Simulation summary

r2SCANh run on Ag16Zn8HfSi7O32 (P1) finished: calculated density = 6.18 g/cc, formation energy with respect to competing phases = 34 meV per atom
r2SCAN+rVV10 run on Ag2Te2S (No. 12) finished: calculated density = 6.25 g/cc, formation energy with respect to competing phases = 72 meV per atom, energy of cohesion = 2.88 eV/atom, density of states at the Fermi level = 0.38 per eV per atom